formula & case & method & remark & result \\
\hline
Al2O3 (amorphous, 7.2 surface OH per nm²) & Ru atom (bonded to 8 C) of intact adsorbed RuCpEt(CO)2, at a coverage of 0.90/nm² & r2SCAN+rVV10 & one small patch, and a learned potential made the glass; the surface is metastable, as it has a lower form & Ru-C bond length (min) 1.83 Å; Ru-C bond length (max) 2.30 Å; z − z(top heavy atom of the adsorbate-free surface) 1.6 Å \\
In-Ga-O in the amorphous phase (In:Ga at. ratio 1:2) & O atom (bonded to 2 In and 2 Ga; 3.72 Å from the defect) at interstitial H (charge -1; as H on metal; nearest metals In at 1.9 Å, In at 1.9 Å, Ga at 2.7 Å, Ga at 2.8 Å and Ga at 3.3 Å) & HSE06 on r2SCAN geometries & such values missed their lab check; a learned potential made the glass; usually not the lowest form at this charge; the sign means little, as η is near 1 & electric quadrupole coupling constant C_Q of the O-17 nucleus -3.15 MHz \\
elemental silicon & Bi on a lattice site, lowest-energy configuration for each charge state & HSE06 & - & isotropic elastic dipole in charge state 0 (positive for lattice expansion) 8.1 eV \\
monoclinic (P21/c) Hf0.5Zr0.5O2 with Er on 12.5% of the cation sites and compensating vacancies on 3.12% of the O sites & stress-free, one quasi-random Hf14Zr14Er4O62 cell & PBEsol & - & direction-averaged clamped-strain static permittivity 18.9; ε_min^S (static, smallest principal value) 16.3; intermediate principal static dielectric constant at constant strain 19.4; largest eigenvalue of the static dielectric tensor at fixed strain 21.1 \\
single copper adatom on Ta(110) whose surface layer is a quarter Ag & - & r2SCAN+rVV10 & the added element's arrangement is assumed & nearest-neighbor Ta distance at the saddle point of the minimum-barrier hop 2.46 Å; elevation above the unadsorbed surface's outermost atom at the activated state of the easiest hop 1.89 Å; net atomic charge from Bader analysis at the saddle of the easiest hop -0.25 e; magnitude of the Hirshfeld atomic spin population N↑ − N↓ of the adatom at the easiest hop's saddle point 0.00 μB \\
O-site N dopant in a-InGaZnO4 (3 K/ps quench) & at an O site with original Ga–O bond lengths of 1.89, 1.89 and 1.92 Å, EF at the CBM, referenced to ½N2 and ½O2 & HSE06 (relaxed in HSE06) & a learned potential made the glass; not checked against measurements, and a related check on crystals missed; one site in one model; includes a lasting rearrangement of the glass & formation energy of the defect in the +1 charge state 5.11 eV; formation energy of the defect in the 0 charge state 4.60 eV \\
oxygen vacancy with incorporated sulfur near the interface between amorphous HfO2 and the amorphous In2O3 beneath it & at a depth of 2.0 Å in amorphous HfO2 from interface 1 & TASK & one site in one model; includes a wider rearrangement of the stack; the same calculation in HSE06 missed its lab check & (+4/+2) charge transition level above the VBM of amorphous In2O3 1.09 eV; (+2/0) charge transition level above the VBM of amorphous In2O3 1.98 eV \\
aq. H2O2 oxidation of SiH(GeH3)2-GeH3 (Si-Ge bond, SiGe cluster model) & one-step oxidation, [etchant] = 1 M, 3 extra explicit H2O & ωB97M-V/SMD//B3LYP-D4 & this method missed its lab check; the change with temperature is unreliable; ωB97M-V's barriers for Ge and SiGe are far above those from measured etch rates & free energy of activation ΔG_act (80 °C, max. rise from reactants or any prior minimum) 156.3 kJ mol⁻¹; log10 of the pseudo-first-order Eyring rate constant per bond in s⁻¹ at 80 °C and 1 mol/L etchant -10.2 \\